Computed values

PBEsol predicts that ordered Sc0.5In0.25Al0.25N (P4/mmm, #123) (-0.5% uniaxial strain along [001]) has a computed smallest direct gap of 0.765 eV.